CdZn5O6 (P3m1) | PBEsol+D3 (remark: doubtful: it includes the strain energy of another functional's geometry) | formation energy -1.4 eV/atom
Hf4BC3 (Pm-3m) | SevenNet-0 (machine-learned potential) | compression modulus 240 GPa
ZrTaFe2Ir2Ga2 (P-4m2) | PBEsol | formation energy -0.5 eV/atom
Mg4P2ClI (R-3m) | r2SCAN | hole effective mass (harmonic mean over directions) 0.460 m0
Na4HgP2 (R-3m) | PBEsol | computed electronic band gap 0.9 eV
Na4CdAs2 (R-3m), +1.2% isotropic strain within the (0001) plane | optB88-vdW | mean atomic volume 29 Å³ per atom
Fe5GaSi2 (I4/mmm) | PBEsol | mean atomic volume 11 Å³ per atom
ZrNbCrC (P-6m2) | r2SCAN | crystal density 6.855 g/cm^3 | average distance from each atom to its closest neighbor 2.329 angstrom | unit-cell edge length a 3.053 angstrom | lattice constant c 14.89 angstrom | ⟨dNN⟩ (Nb site, 12-fold coordination) 3.061 angstrom
Sc4AsTeSeS (Imma), Imma order with 100% unlike pairs | LDA | density of states N(E) averaged over approximately EF ± 0.4 eV 0.435 states/eV per atom | Hill-averaged shear modulus GH 58.47 GPa | E_VRH 146.1 GPa | ΔE vs. P2/m order 2.547 meV per atom | Hill-averaged Poisson ratio 0.250 | vL (polycrystal) 5.772 km/s
In2AlP2As (Cm) | r2SCAN | conduction-band effective mass 0.11 m0
Ca2Ge3O8 (C2/m) | WC (remark: doubtful) | hole effective mass (harmonic mean over directions) 2.411 m0
B2PSb (I-42d) | HSE06 | computed electronic band gap 1.6 eV
Hf2VS2Se4 (P-3m1), uniaxial strain ε = +1.6% along [0001] | r²SCAN+rVV10 | net magnetization 0.1 μB/atom
CdBiAsO5 (P-1), +3% biaxial strain in (001), no Poisson relaxation | r2SCAN | average distance from each atom to its closest neighbor 1.872 angstrom | minimum distance from O to its nearest neighbors 1.690 angstrom | first-shell O bond distance (max.) 2.452 angstrom
HI (Pnma) | BEEF-vdW | computed electronic band gap 4.0 eV
Sr3NiO (Pm-3m) | r2SCAN | density of states N(E) averaged over approximately EF ± 0.2 eV 0.526 states/eV per atom | Hill-averaged shear modulus GH 24.72 GPa | E_VRH 62.72 GPa | elastic stiffness constant C11 81.81 GPa | elastic stiffness constant C12 26.94 GPa | elastic stiffness constant C44 23.05 GPa
TaSiGe (P3_112), uniaxial strain ε = -1.6% along [0001] | optB86b-vdW | density of states N(E) averaged over approximately EF ± 0.2 eV 0.338 states/eV per atom
Ag2HgSnSTe3 (Cc) | HSE06 | formation energy -0.2 eV/atom
IrRu5 (Cmmm), -1% isotropic strain within the (001) plane | PBEsol | mean atomic volume 13 Å³ per atom
BaMg2As2O8 (R-3) | SevenNet-0 (machine-learned potential) (remark: without LO-TO splitting) | highest-frequency Γ mode without LO–TO splitting 869 1/cm
MgCd2SSe2 (Cmc2_1) | LDA (remark: doubtful: it includes the strain energy of another functional's geometry) | formation energy -0.8 eV/atom
V2CoMg (F-43m) | PBEsol | computed electronic band gap 0.0 eV
B7N5P2 (I-4m2) | r2SCAN | mean atomic volume 7 Å³ per atom
ZrIn6 (Fm-3m) | PBEsol | compression modulus 61 GPa